{"compound": "anatase TiO2", "space_group": "I41/amd", "system": "Al on Ti's site, with the pure elements as reservoirs", "method": "HSE06", "remark": "a hybrid suits this metal reservoir poorly; not checked against measurements", "midgap formation energy [eV]": 2.39, "thermodynamically stable charge state at E_F = E_VBM + E_g/2 [e]": -1, "formation energy at the VBM for charge state -1 [eV]": 4.23}
{"compound": "Zr3Al", "space_group": "Pm-3m", "method": "PBEsol", "remark": "not checked against measurements", "electron-phonon coupling strength λ": 0.399, "transport EPC constant λ_tr": 0.390, "logarithmically averaged phonon energy ħω_log [meV]": 16.9}
{"compound": "pristine W(110)", "system": "O atom (bonded to C, and to W of the surface) of intact adsorbed tricarbonyl(2,3-dimethylbutadiene)ruthenium, at a coverage of 0.88/nm²", "method": "PBEsol ΔSCF on r2SCAN+rVV10 geometries", "remark": "not checked against measurements; at best metastable, as a reacted form is lower", "O 1s binding energy plus the adsorbate-free surface's work function, minus the 1s binding energy of O bonded to C in gas-phase Ru(dmbd)(CO)₃ [eV]": -3.34}
{"compound": "hydroxyl-covered monoclinic HfO₂(1̄11) with OH densities of 2.3 nm⁻² (terminal) and 2.3 nm⁻² (bridging)", "system": "C atom (in C2H7HfNO; bonded to 3 H and N; one of 2 alike) of the adsorbed product of the step (O)2Hf(NMe2)2* + H2O → (O)2Hf(NMe2)(OH)* + HNMe2 (earlier: Hf(NMe2)4 binds at O-H and loses NMe2 as HNMe2, then the grafted group loses NMe2 as HNMe2 to another O-H), at a coverage of 0.76/nm²", "method": "r2SCAN ΔSCF on r2SCAN+rVV10 geometries", "remark": "not checked against measurements; the product may have lower forms", "shift of the carbon 1s binding energy from that of carbon bonded to 3 H and one N in tetrakis(dimethylamino)hafnium vapour [eV]": -0.47, "initial-state (IS) shift of the C 1s core-electron binding energy from that of C attached to 3 H and N in gaseous Hf[N(CH₃)₂]₄ [eV]": 0.51, "core-hole screening contribution to the C 1s core-level shift with respect to C bound to 3 H and N in gas-phase TDMAH [eV]": -0.98}